Th4Sr2H13(010) surface (Pmmm)
functional: r²SCAN
surface energy γ: 0.90 J/m²

1T'-tantalum ditelluride (C2/m)
functional: r2SCAN+rVV10
density ρ: 9.04 g/cc
signed distance to the hull of all other phases (positive above): -41 meV/atom
cohesive energy E_c: 4.88 eV/atom
density of states at the Fermi energy: 0.34 per eV per atom
experiment: density = 9.4 g/cm³ (monoclinic, 298 K)

AlZn2Ni (P63/mmc)
functional: r²SCAN
heat of formation: -0.28 eV/atom

SnLi4Te4 (Pnma)
functional: HSEsol
computed smallest direct gap: 1.67 eV
density ρ: 4.29 g/cc
signed distance to the hull of all other phases (positive above): 16 meV/atom